We ran r2SCAN+rVV10 on Ca1 S4 Sn2 (space group Ama2, no. 40) and found that its electrons per atom (filled shells, Sn 5s) is 1.5, its band centre from the valence band top (filled shells, Sn 5s) is -6.67 eV, its electrons per atom (filled shells, Sn 5p) is 1.8, its electrons per atom (filled shells, S 3p) is 4.8 and its band centre from the valence band top (filled shells, S 3p) is -2.67 eV.
When Mn1 P1 S1 (space group P2₁/c, no. 14) is calculated with r²SCAN, the electrons per atom (filled shells, Mn 3d) is 5.7, the band centre from the Fermi level (filled shells, Mn 3d) is -2.82 eV, the electrons per atom (filled shells, P 3p) is 3.5, the band centre from the Fermi level (filled shells, P 3p) is -4.05 eV, the electrons per atom (filled shells, S 3p) is 4.5 and the band centre from the Fermi level (filled shells, S 3p) is -4.92 eV.
We ran r2SCAN+rVV10 on PbSn3Te4 (space group Cmmm) and found that its electrons per atom (filled shells, Te 5s) is 1.8, its band centre from the valence band top (filled shells, Te 5s) is -11.77 eV, its electrons per atom (filled shells, Te 5p) is 4.3 and its band centre from the valence band top (filled shells, Te 5p) is -3.21 eV.
We ran r²SCAN on Ir1 S1 Sb1 (space group Pbca, no. 61) and found that its electrons per atom (filled shells, Ir 5d) is 8.0, its band centre from the valence band top (filled shells, Ir 5d) is -2.60 eV, its electrons per atom (filled shells, Sb 5s) is 1.6, its band centre from the valence band top (filled shells, Sb 5s) is -9.30 eV, its electrons per atom (filled shells, Sb 5p) is 3.0 and its band centre from the valence band top (filled shells, Sb 5p) is -3.54 eV.
When Ba8Ag3Au (space group R-3m) is calculated with r2SCAN+rVV10, the electrons per atom (filled shells, Ba 5p) is 6.0, the band centre from the Fermi level (filled shells, Ba 5p) is -14.64 eV, the electrons per atom (filled shells, Ag 4d) is 9.9, the band centre from the Fermi level (filled shells, Ag 4d) is -5.27 eV, the electrons per atom (filled shells, Au 5d) is 9.8 and the band centre from the Fermi level (filled shells, Au 5d) is -4.93 eV.
We ran r2SCAN+U on Ag1 O6 Pu1 Ru1 (space group C2/c, no. 15) and found that its electrons per atom (filled shells, Ru 4d) is 5.6, its band centre from the valence band top (filled shells, Ru 4d) is -4.41 eV, its electrons per atom (filled shells, O 2p) is 4.7 and its band centre from the valence band top (filled shells, O 2p) is -3.51 eV.
We ran r²SCAN on In1 Pd2 Yb2 (space group P4/mbm, no. 127) and found that its electrons per atom (filled shells, In 5s) is 1.0, its band centre from the Fermi level (filled shells, In 5s) is -5.73 eV, its electrons per atom (filled shells, In 5p) is 2.0 and its band centre from the Fermi level (filled shells, In 5p) is -2.34 eV.
We ran r²SCAN on Ga1 Pd2 Zr1 (space group Fm3̄m, no. 225) and found that its electrons per atom (filled shells, Pd 4d) is 9.2, its band centre from the Fermi level (filled shells, Pd 4d) is -3.72 eV, its electrons per atom (filled shells, Zr 4d) is 2.9, its band centre from the Fermi level (filled shells, Zr 4d) is -2.99 eV, its electrons per atom (filled shells, Ga 4s) is 1.2 and its band centre from the Fermi level (filled shells, Ga 4s) is -6.99 eV.
When NiTi2Te4 (space group C2/m) is calculated with r²SCAN, the electrons per atom (filled shells, Ni 3d) is 8.9, the band centre from the Fermi level (filled shells, Ni 3d) is -2.06 eV, the electrons per atom (filled shells, Ti 3d) is 2.9, the band centre from the Fermi level (filled shells, Ti 3d) is -2.24 eV, the electrons per atom (filled shells, Te 5s) is 1.8 and the band centre from the Fermi level (filled shells, Te 5s) is -11.84 eV.
When Lu1 Ni7 O12 (space group Im3̄, no. 204) is calculated with r2SCAN+U, the electrons per atom (filled shells, Lu 5d) is 1.1, the band centre from the Fermi level (filled shells, Lu 5d) is -3.85 eV, the electrons per atom (filled shells, Lu 4f) is 14, the band centre from the Fermi level (filled shells, Lu 4f) is -3.36 eV, the electrons per atom (filled shells, Ni 3d) is 8.0 and the band centre from the Fermi level (filled shells, Ni 3d) is -4.00 eV.
We ran r²SCAN on Sm3FeGaS7 (space group P63) and found that its electrons per atom (filled shells, S 3p) is 4.7 and its band centre from the valence band top (filled shells, S 3p) is -3.20 eV.
We ran r²SCAN on Co1 Rh1 Sc4 (space group C2/c, no. 15) and found that its electrons per atom (filled shells, Sc 3d) is 1.8, its band centre from the Fermi level (filled shells, Sc 3d) is -1.80 eV, its electrons per atom (filled shells, Co 3d) is 8.0, its band centre from the Fermi level (filled shells, Co 3d) is -1.89 eV, its electrons per atom (filled shells, Rh 4d) is 8.5 and its band centre from the Fermi level (filled shells, Rh 4d) is -2.87 eV.
When As1 Ca5 Sb2 (space group Pnma, no. 62) is calculated with r2SCAN+rVV10, the electrons per atom (filled shells, Sb 5s) is 1.8, the band centre from the valence band top (filled shells, Sb 5s) is -9.06 eV, the electrons per atom (filled shells, Sb 5p) is 4.9, the band centre from the valence band top (filled shells, Sb 5p) is -2.15 eV, the electrons per atom (filled shells, As 4s) is 1.8 and the band centre from the valence band top (filled shells, As 4s) is -10.58 eV.
We ran r2SCAN+rVV10 on Cu1 Fr1 S3 Th1 (space group Cmcm, no. 63) and found that its electrons per atom (filled shells, Cu 3d) is 9.7, its band centre from the valence band top (filled shells, Cu 3d) is -1.48 eV, its electrons per atom (filled shells, Th 6d) is 2.3, its electrons per atom (filled shells, Th 5f) is 0.7, its band centre from the valence band top (filled shells, Th 5f) is -1.54 eV and its electrons per atom (filled shells, S 3p) is 4.7.
When Al₂(HPO₃)₃·4H₂O (space group P2₁, no. 4) is calculated with r²SCAN, the electrons per atom (filled shells, O 2p) is 5.1 and the band centre from the valence band top (filled shells, O 2p) is -3.00 eV.
We ran r²SCAN on Ir1 Sc3 Si2 Y3 (space group P6̄2m, no. 189) and found that its electrons per atom (filled shells, Si 3p) is 3.4 and its band centre from the Fermi level (filled shells, Si 3p) is -2.27 eV.